| Crystal | Case | Functional | Remark | Result |
|---|---|---|---|---|
| TiO2 (anatase) | pseudomorphic (001) layer, equibiaxial strain +2%, crystal symmetry I41/amd | r2SCAN+rVV10 | not checked against measurements | share of O in the valence band edge 0.97; share of Ti in the conduction band edge 0.98 |
| BaTiO3 perovskite (2 Y_Ba + 1 Ba vacancy per 8 f.u.) | energetically most favorable arrangement found, stress-free cell (P4mm) | r2SCAN+rVV10 | not checked against measurements; functionals give different forms of the perovskite cell | share of O in the valence band edge 0.97; share of Ti in the conduction band edge 0.97 |
| rutile TiO2 with 1 Ti replaced by Be and 2 by Ta in a supercell of 8 formula units | lowest in energy of the arrangements tried, relaxed to σ_ij = 0, Cm space group | r2SCAN+rVV10 | not checked against measurements; the rutile cell is partly reconstructed | share of O in the valence band edge 0.97; share of Ti in the conduction band edge 0.89; share of O in the conduction band edge 0.08 |
| rutile TiO2 with 1 Al for Ti and 1 F for O in 8 formula units | lowest arrangement found, (110) film clamped to the lattice of IrO2, space group Cm | r2SCAN+rVV10 | not checked against measurements | share of O in the valence band edge 0.99; share of Ti in the conduction band edge 0.94; share of O in the conduction band edge 0.05 |
| perovskite CaTiO3 supercell of 8 formula units with 1 Ti replaced by Mg and another 2 by Ta | most favorable arrangement found, P1 symmetry, no external stress | r2SCAN+rVV10 | not checked against measurements | share of O in the valence band edge 0.94; share of Ti in the conduction band edge 0.93 |
| a (110) superlattice of rock-salt MgO and BeO | 5 and 1 cation planes in turn, stress-free, space group Pm | r2SCAN+rVV10 | not checked against measurements | share of O in the valence band edge 0.98; share of O in the conduction band edge 0.51; share of Mg in the conduction band edge 0.37; share of Be in the conduction band edge 0.12 |
| layered Ruddlesden-Popper perovskite Sr3Zr2O7 | stress-free, space group Cmc21 | r2SCAN+rVV10 | not checked against measurements | share of O in the valence band edge 0.95; share of Zr in the conduction band edge 0.86; share of Sr in the conduction band edge 0.09; share of O in the conduction band edge 0.05 |
| rutile cell of 8 TiO2 formula units with 2 Ti replaced with Sc and 1 O atom removed | most energetically favorable configuration examined, (101) film epitaxially constrained to the SnO2 lattice, symmetry P1 | r2SCAN+rVV10 | not checked against measurements | share of O in the valence band edge 0.98; share of Ti in the conduction band edge 0.89; share of O in the conduction band edge 0.09 |
| NaTaO3 crystallized in a perovskite lattice | (001) epilayer, biaxial strain +3%, SG Cc | r2SCAN+rVV10 | not checked against measurements | share of O in the valence band edge 0.99; share of Ta in the conduction band edge 0.94; share of O in the conduction band edge 0.06 |
| anatase-phase TiO2 with 2 Ba substituted for Ti and 2 O atoms removed in a cell of 8 formula units | energetically most favorable arrangement found, stress-free cell (P-1) | DFT-PBEsol | not checked against measurements; the anatase cell is probably only metastable | share of O in the valence band edge 0.93; share of Ti in the valence band edge 0.05; share of Ti in the conduction band edge 0.96 |
| Ge-doped rutile TiO2 (6 Ge replacing Ti in 8 formula units) | one quasi-random cell, stress-free, space group Imm2 | r2SCAN+rVV10 | not checked against measurements | share of O in the valence band edge 1; share of Ti in the conduction band edge 0.82; share of Ge in the conduction band edge 0.10; share of O in the conduction band edge 0.08 |
| TiO2 in the rutile structure with Sc on 1 of the Ti sites and Li on 1 of the interstitial sites in 8 formula units | most favorable arrangement found, P1 symmetry, no external stress | r2SCAN+rVV10 | not checked against measurements | share of O in the valence band edge 0.97; share of Ti in the conduction band edge 0.95 |
| perovskite SrTiO3 | (001) film clamped to the lattice of SrVO3, space group I4cm | r2SCAN+rVV10 | not checked against measurements | share of O in the valence band edge 0.97; share of Ti in the conduction band edge 0.95 |
| perovskite SrTiO3 supercell of 4 formula units with 1 Ti replaced by Ga and another 1 by Ta | most favorable arrangement found, P4 symmetry, no external stress | r2SCAN+rVV10 | not checked against measurements | share of O in the valence band edge 0.97; share of Ti in the conduction band edge 0.67; share of Ta in the conduction band edge 0.29 |
| perovskite SrTiO3 supercell of 4 formula units with 1 Ti replaced by Sc and another 1 by Ta | most favorable arrangement found, P1 symmetry, no external stress | r2SCAN+rVV10 | not checked against measurements; its symmetry isn't settled | share of O in the valence band edge 0.97; share of Ti in the conduction band edge 0.92; share of O in the conduction band edge 0.06 |
| SrHfO3 crystallized in a perovskite lattice | pseudomorphic (001) layer, equibiaxial strain -2%, crystal symmetry P21/m | r2SCAN+rVV10 | not checked against measurements | share of O in the valence band edge 0.93; share of Hf in the valence band edge 0.06; share of Hf in the conduction band edge 0.81; share of Sr in the conduction band edge 0.12; share of O in the conduction band edge 0.07 |